r²SCAN+rVV10 predicts that a shorted metal-ferroelectric-metal structure of Pca2_1 Hf0.5Zr0.5O2(001) with W(110) as top and bottom electrodes (8 cation planes thick, ordered alloy, bcc W strained to fit the film, abrupt single-domain model, polarization counted from cubic fluorite, with Mg in place of all the outermost cations and 1 O removed for each outermost cation at its top interface, polarized away from the top interface, at the interface that the polarization points away from) (remark: not checked against measurements; the film became distorted at an interface; the film reconstructed here) has an areal density of contacts between oxygen in the film and tungsten in the electrode of 11.4 per nm², a minimum distance between O in the film and W in the electrode of 2.05 Å, a ⟨d⟩ of O(film)–W(electrode) contacts of 2.12 Å, an areal density of contacts between magnesium in the film and tungsten in the electrode of 21.5 per nm², a minimum distance between Mg in the film and W in the electrode of 2.95 Å and a ⟨d⟩ of Mg(film)–W(electrode) contacts of 3.34 Å.
r²SCAN+rVV10 predicts that a shorted MIM capacitor with a wurtzite Zn0.67Mg0.33O(0001) dielectric and W(110) electrodes (8 cation planes thick, ordered alloy with zigzag chains of the rarer cation, bcc W strained to fit the film, single domain, at the interface that the polarization points toward) (remark: not checked against measurements; the electrode is strained by up to 5.7%; an interface reacted; the film reconstructed here) has an areal density of contacts between oxygen in the film and tungsten in the electrode of 3.7 per nm², a minimum distance between O in the film and W in the electrode of 2.04 Å, a ⟨d⟩ of O(film)–W(electrode) contacts of 2.07 Å, an areal density of contacts between zinc in the film and tungsten in the electrode of 20.8 per nm², a minimum distance between Zn in the film and W in the electrode of 2.61 Å and a ⟨d⟩ of Zn(film)–W(electrode) contacts of 2.88 Å.